Calculated properties

According to r2SCAN on HSE06 geometries, the Ta-Si pair (Ta(Hf)–Si(Hf)) in HfO2 (Pca2_1, #29) (charge -2, spin 1/2, about C1 symmetry, nucleus: Si with 3 O at 1.75 to 1.83 Å, part of the defect, 3.6 Å from the atom with the most spin) (remark: the electron may be partly the host's own) has a net spin within the atom's Voronoi cell of 0.000 electrons. At the r2SCAN on HSE06 geometries level, a substitutional vanadium impurity at the Si site adjacent to a substitutional Cl impurity at the C site in 4H-SiC (4H polytype, charge -1, spin 3/2, on the hexagonal site of C and the hexagonal site of Si, about Cs symmetry, nucleus: C with 4 Si at 1.87 to 1.89 Å, 3.3 Å from the atom with the most spin) shows a net spin within the atom's Voronoi cell of 0.032 electrons. At the PBEsol on HSE06 geometries level, the W-Sc pair (W(Hf)–Sc(Hf)) in ordered Hf0.5Zr0.5O2 (Pc, #7) (polar orthorhombic phase, Hf and Zr in alternate (001) planes, charge 0, spin 1/2, about C1 symmetry, nucleus: Zr with 7 O at 2.03 to 2.25 Å, 3.47 Å from the atom with the most spin) shows a net spin within the atom's Voronoi cell of 0.006 electrons. According to HSE, B on Si's site next to interstitial Ni in diamond cubic Si (Fd-3m) (charge 0, spin 1/2, about Cs symmetry, nucleus: Si with 4 Si at 2.36 to 2.40 Å and 1 Ni at 2.77 Å, 2.77 Å from the atom with the most spin) has a net spin within the atom's Voronoi cell of 0.009 electrons, a s-projected spin magnetization within the atom's PAW sphere of 0.003 electrons, a p-orbital spin population in the atom's PAW sphere of 0.001 electrons and an integrated d spin density inside the atomic PAW sphere of 0.002 electrons.